Calculated properties

crystal & space group & system & method & remark & result \\
\hline
interstitial H in amorphous In-Ga-Zn oxide (In:Ga:Zn = 1:4:1) & - & mean over samples & HSE06 (relaxed in HSE06) + transition-state theory with r2SCAN prefactors & a learned potential made the glass; the activation energy is too high, to judge by measurements & log10 of the defect diffusivity in cm²/s, charge +1, 100 °C -19.6 \\
gaseous P(NEt2)2(OH) & - & name: bis(diethylamino)(hydroxy)phosphine & binary-encounter-Bethe (BEB) theory on Hartree-Fock orbitals with an ωB97M-V threshold & not checked against measurements & electron kinetic energy at the ionisation cross-section peak (E_peak) 77 eV \\
4H-silicon carbide & - & zinc-on-silicon substitution, at the h site of Si, total magnetic moment 1 μ_B for q = -1 and 0 μ_B for q = -2 & HISS & such values missed their lab check & relaxation energy in charge state -1, from the equilibrium geometry of charge state -2 0.44 eV; SHR in charge state -1, from the geometry of charge state -2 8.8; effective phonon energy ħΩ in charge state -1, along the -1/-2 configuration coordinate 43 meV; relaxation energy in charge state -2, from the equilibrium geometry of charge state -1 0.53 eV; SHR in charge state -2, from the geometry of charge state -1 9.3; effective phonon energy ħΩ in charge state -2, along the -1/-2 configuration coordinate 52 meV \\
Ta,N-codoped polar orthorhombic ZrO₂ (Pca2₁) with Ta on 6.25% of cation sites and N on 3.12% of anion sites & - & zero stress, single Zr₃₀Ta₂O₆₂N₂ SQS cell, homogeneous polarization switching with polar and spacer layers interchanged & HSE06 on r2SCAN+rVV10 geometries & not checked against measurements; the band's highest image may be no saddle; may be too low, as this method's own top may lie elsewhere; another path to the same state is lower & ferroelectric switching barrier 36.6 meV per formula unit \\
S-adsorbed Ni(111) (θ = 14.4 S/nm², initially adsorbate-free surface) & - & surface area of 0.62 nm² per cell & rev-vdW-DF2//r2SCAN+rVV10 & a rebuilt layer, which a real surface needn't reach; its electronic state is in doubt; r2SCAN+rVV10 missed its lab check on level shifts & work function change relative to the unmodified surface -0.09 eV \\
the reaction CCHCHCHCO* → CCHCHCHC* + O* on Rh(100) & - & - & r2SCAN+rVV10//rev-vdW-DF2 & the same calculation in rev-vdW-DF2 missed its lab check & barrier height from the adsorbed reactant to the transition state 1.09 eV \\
freestanding (1̄11)-oriented monoclinic HfO₂ (P21/c) thin film with a thickness of 6 cation layers & - & clean surfaces, 2 In substituting for Hf and 1 O vacancy per 44 Å² cell, dopants in the subsurface (second) cation layer & r2SCAN+rVV10 & this method missed its lab check; includes a move of the O vacancy to the surface & segregation energy per In atom from the film center, negative if favored -0.353 eV per In \\
short-circuited TiN(111)/Hf₀.₅Zr₀.₅O₂(001)/TiN(111) capacitor with a polar Pca2_1 film and Ti-terminated electrodes & - & 8 cation monolayers, chemically ordered, rocksalt TiN epitaxially strained to the ferroelectric, atomically sharp interfaces, monodomain, P referenced to the Fm-3m fluorite phase & RPBE on r2SCAN+rVV10 geometries & the same calculation in r2SCAN+rVV10 missed its lab check; includes any change in the interface's bonding & change in electron barrier height on polarisation reversal (pointing away from the electrode minus towards it) 0.50 eV \\
Si & P63/mmc & hexagonal-diamond structure, in shear on (10-10) along [-12-10], other stresses relaxed & r2SCAN meta-GGA & this method missed its lab check & τ_ideal (true shear stress, first peak) 11.2 GPa; ratio of ideal shear strength to shear modulus 0.152 \\
aqueous equilibrium [Ni(C10H12N2O8)(H2O)]²⁻ ⇌ [Ni(C10H12N2O8)(OH)]³⁻ + H⁺ & - & ligand, in any protonation state: ethylenediaminetetraacetate & PBE0-D3(BJ)/SMD//B3LYP-D4 with 12 explicit outer waters & the same calculation in ωB97M-V/SMD missed its lab check; the method's mean absolute error on like measurements is 2.2 log units; a species may have a lower form & −log Ka at 25 °C 13.5 \\
amorphous InGaZnO4 (cooled at 3 K/ps) & - & O atom (bonded to 1 In, 1 Ga and 2 Zn; 3.12 Å from the defect) at an O vacancy holding one H (charge -1; as H on metal; the missing O was bonded to 1 In, 1 Ga and 2 Zn; nearest metals Zn at 1.3 Å, Ga at 1.9 Å, Zn at 1.9 Å, In at 2.6 Å and Ga at 3.2 Å) & r2SCAN meta-GGA & not checked against measurements; a learned potential made the glass; it may ionize in a larger cell; metals trap two of the electrons, and in HSE06 such forms are almost never as stable as charge +1; without the cell's charged background, about 0.2 eV higher per unit of positive charge; with the core hole its sign may differ & ΔEB(O 1s, initial state) with respect to the pristine-film O average 0.21 eV; O 1s binding energy shift in the initial-state approximation, relative to the same atom without the defect 0.24 eV \\
amorphous In-Ga-Zn-O (In:Ga:Zn = 3:1:1) & - & O atom (bonded to 2 In and 2 Ga; 3.96 Å from the defect) at interstitial H (charge -1; as a hydroxyl; nearest metals Zn at 2.6 Å, In at 2.9 Å, In at 2.9 Å, Ga at 3.0 Å and In at 3.1 Å) & r2SCAN meta-GGA & not checked against measurements; a learned potential made the glass; it may ionize in a larger cell; metals trap two of the electrons, and in HSE06 such forms are almost never as stable as charge +1; without the cell's charged background, about 0.2 eV higher per unit of positive charge; with the core hole its sign may differ & ΔEB(O 1s, initial state) with respect to the pristine-film O average 0.94 eV; O 1s binding energy shift in the initial-state approximation, relative to the same atom without the defect -0.01 eV \\